{"formula": "Tm2S3", "sg": "P21/m", "xc": "DFT (r2SCAN)", "remark": "4f moments left out", "magnetic moment [μB per atom]": 0.0}
{"formula": "monoclinic Ba2Ni", "sg": "C2/m, No. 12", "xc": "DFT (r2SCAN)", "magnetic moment [μB per atom]": 0.0}